Calculated properties

HSE06@PBE gives a two-dimensional structure of ZrPtS2Se2 (Pm) (1 layer) a calculated energy band gap of 1.14 eV. r2SCAN gives the (100) surface of ZrO2 (P42/nmc) (5.4 Å film) an electron affinity of 1.92 eV. In the lab, ZrO2 (phase not stated) shows an electron affinity of 2.5 eV. HSEsol gives an AlAs(110) slab (8.1 Å film) a calculated minimum vertical band gap of 2.302 eV. In experiments on bulk AlAs (zincblende, F-43m), the smallest direct gap is 3.02 eV (300 K). PBE gives a ScAlCTe(11-20) slab (R3m) (15.2 Å film) an ionization energy of 4.52 eV. PBEsol gives the (110) surface of Hf2ZrTi2N5 (I4/mmm) (6.6 Å film) a γ_surf of 1.55 J m-2. AM05 gives CrHf2CN2 (P3m1) a DOS within ~0.4 eV of E_F of 0.261 states/eV per atom, a spin polarization near E_F of -3.14 % and a largest local magnetic moment (spin contribution) of 2.079 μB. PET-MAD-S 1.6 (machine-learned potential) predicts that AlInGa2Sb2As2 (Pm) has a formation energy of -0.31 eV atom⁻¹. HSE06 predicts that a neutral native S interstitial in 1T-TiS2 (under +1% of biaxial strain in the (0001) plane, 27-atom cell) has a calculated widest band gap in the vicinity of the Fermi level of 0.828 eV and a calculated energy of the lowest unoccupied state relative to the highest occupied state of 0.828 eV. In experiments on undoped TiS2 (C6, P-3m1), the optical gap is 0.7 eV (298 K, Ti1+xS2, x near 0). PBEsol predicts that Ag has a DOS within ~0.4 eV of E_F of 0.302 states/eV per atom, a free-carrier plasma energy averaged over all directions of 9.201 eV and an orientationally averaged ρλ figure of merit of 8.335 10⁻¹⁶ Ω m². Experimentally, Ag (Fm-3m) has a plasma energy of 9.01 eV. r2SCAN gives a Zr2Ag(001) slab (I4/mmm) (11.9 Å film) a workfunction of 3.78 eV. PBE predicts that a NiSi2(110) slab (Fm-3m) (17.3 Å film) has a mean nearest-neighbour (NN) spacing of 2.329 Å, a vertical distance between the film's topmost and bottommost nuclei of 15.44 Å and a minimum nearest-neighbour distance of 2.274 Å. LDA predicts that a sheet of HfSn2Se6 (remark: doubtful: it includes the strain energy of another functional's geometry) has a formation energy of -0.57 eV atom⁻¹. AM05 predicts that SeS (P4/mmm) has a volume of 19.1 Å³ per atom. PBE predicts that NbReSi (P-62m) has a DOS within ~0.2 eV of E_F of 0.696 states/eV per atom. PET-OMat-S+D3(BJ) (machine-learned potential) predicts that ordered GaSe0.5S0.5 (R3m) has a formation energy of -0.63 eV atom⁻¹. r2SCAN predicts that Cd substituting for Li in LiHg3 (P63/mmc) (under +1.2% of biaxial strain in the (0001) plane, 1 in 6) (remark: doubtful: it includes the strain energy of another functional's geometry) has a substitution energy of 0.98 eV. r2SCAN gives a MoAlB MAB phase(001) slab (4.6 Å film) a DOS within ~0.2 eV of E_F of 0.610 states/eV per atom. PBEsol gives ThPdSn (F-43m) a formation energy of -0.89 eV atom⁻¹. PBEsol predicts that a neutral O vacancy (next to 3 Ga and 1 Sc) in ordered ScIn0.5Ga0.5O3 (P-3m1) (30-atom cell) has an average outward breathing displacement of the defect's nearest neighbours of 0.305 Å and a greatest distance moved by any host atom of 0.892 Å. HSE06 predicts that a neutral Cu interstitial defect in AlPO4 (I-4) (under -1.5% of biaxial strain in the (001) plane, 48-atom cell) has a calculated energy of the lowest unoccupied state relative to the highest occupied state of 1.135 eV, a total spin magnetic moment of the cell of 1 μB and a largest local magnetic moment (spin contribution) of 0.217 μB. PBE gives a Mo-on-vanadium substitution (4-fold site) in AlVC2 (P3m1) (1 in 8) a DOS within ~0.4 eV of E_F of 0.343 states/eV per atom. rev-vdW-DF2 gives a neutral W vacancy in NbWS2Te2 (P-6m2) (24-atom cell) a DOS within ~0.4 eV of E_F of 0.575 states/eV per atom. GFN1-xTB (tight binding) gives Sc substituting for Nb in NbWS4 (P-6m2) (1 in 4) (remark: doubtful: the average over energy may be far from the value at the Fermi level itself, and can even change the other way) a DOS within ~0.4 eV of E_F of 0.420 states/eV per atom. LDA predicts that the (010) surface of orthorhombic NiGe (Pnma) (5.1 Å film) has a mean nearest-neighbour (NN) spacing of 2.287 Å, a vertical distance between the film's topmost and bottommost nuclei of 3.334 Å and a minimum nearest-neighbour distance of 2.285 Å.